{"formula": "Bi2InNbO7", "sg": "Imma", "xc": "r²SCAN shifted to the HSE06 gap + SOC", "n_a(589 nm)": 2.73, "refractive index for 589 nm light polarised parallel to the b-axis": 2.66, "refractive index at 589 nm for light polarized along c": 2.64}
{"formula": "NaPtI4", "sg": "C2/m", "xc": "r²SCAN+rVV10 shifted to the HSE06 gap", "refractive index at 589 nm at 33° to the c axis": 2.88, "refractive index for 589 nm light polarised parallel to the b-axis": 3.40, "589 nm refractive index along an indicatrix axis inclined at 50° to a": 3.74}
{"formula": "RbCuMnCl5", "sg": "C2/c", "xc": "r²SCAN+U+rVV10 shifted to the HSE06 gap", "refractive index at 589 nm at 50° to the c axis": 0.94, "589 nm refractive index along an indicatrix axis inclined at 30° to a": 1.58, "refractive index for 589 nm light polarised parallel to the b-axis": 2.22}
{"formula": "ZnGeTeO6", "sg": "P-31c", "xc": "r²SCAN shifted to the HSE06 gap", "real part of the refractive index at 589 nm with the electric field perpendicular to c": 1.98, "refractive index at 589 nm for light polarized along c": 1.90}